Formula  Case  Functional  Remark  Adsorption energy before reaction (negative if bound) [eV]  Reaction energy (from the separated reactants to the product) [eV]
hydroxylated (101) face of α-cristobalite (SiO₂) bearing 4.9 Q³ silanols per nm²  etch step (*O)2Si(OH)2 + HCOOH(g) → (*O)Si(OCHO)(OH)2 + *OH (HCOOH breaking the Si-O back bond; once the site has reacted with 1 H2O), periodic slab with a lateral area of 1.63 nm²  HSE06-D3(BJ)//r2SCAN+rVV10 with a CCSD(T) cluster correction  not checked against measurements  -0.83  0.06
Si(100)(2×1)-H, one H atop each dimer atom  etch step Cl2(g) → Cl (on a further Si and a further Si) + Cl (on a further Si), with the surface's Si-Si parted (the first reaction of Cl2 near the Si-Si back bond of (*Si)SiCl3; once the site has reacted with 2 HCl), lateral cell area of 1.18 nm²  rev-vdW-DF2//r2SCAN+rVV10  not checked against measurements  -0.24  -0.61